γ-iron oxyhydroxide (Cmc2_1, no. 36) / HSE06 hybrid DFT / computed minimum direct energy gap 3.55 eV
Ag2BaS2 (Pnma, no. 62) / HSE06+D3 / computed minimum direct energy gap 1.45 eV / computed SOC-corrected band gap 1.44 eV / crystal density 6.23 g/cc / energy above the convex hull of competing phases -13 meV/atom
KLuMg6S6Se2 (P-3m1, no. 164) / r2SCAN meta-GGA / computed minimum direct energy gap 2.67 eV
Ca3YAlGeTe2O14 (C2/m) / HSE06 hybrid DFT / computed minimum direct energy gap 4.00 eV / crystal density 5.11 g/cc / energy above the convex hull of competing phases 51 meV/atom
Ca3SnTe4 (R-3m, no. 166) / HSE06 hybrid DFT / computed minimum direct energy gap 1.91 eV
ClGa3Na4O12Ti3 (P-43n, no. 218) / HSE06 hybrid DFT / computed minimum direct energy gap 6.05 eV
La2Cu2O5 (P-1) / r2SCAN+U / computed minimum direct energy gap 1.45 eV
Ca2H3InO4 (R3m, no. 160) / HSEsol / computed minimum direct energy gap 2.01 eV / crystal density 3.37 g/cc / energy above the convex hull of competing phases 78 meV/atom